DFT results

BaBiO2Cl [Cmcm], on the lattice of PbBiO2Cl / DFT-LDA / average nearest-neighbour interatomic distance 2.418 angstrom / ⟨d⟩ from the Ba site to its 4 NNs 2.522 angstrom
Sn3PO4F3 [R3], +1.6% uniaxial strain along [1-100], other dimensions held / DFT (PBE) / average nearest-neighbour interatomic distance 1.865 angstrom / distance from fluorine to the closest atom in its first coordination shell 2.117 angstrom / distance from F to its farthest first-shell neighbor 2.335 angstrom
NbTe2, atomically thin sheet / DFT (PBEsol) / average nearest-neighbour interatomic distance 2.786 angstrom / vertical distance between the top and bottom atoms 3.691 angstrom / a 3.615 angstrom / ⟨d⟩ from the Te site to its 3 NNs 2.786 angstrom
PdPtSe2Te2 [P3m1, No. 156], +3% axial strain along [11-20] at fixed cross-section / DFT (PBEsol) / average nearest-neighbour interatomic distance 2.602 angstrom / distance from platinum to the closest atom in its first coordination shell 2.572 angstrom / distance from Pt to its farthest first-shell neighbor 2.671 angstrom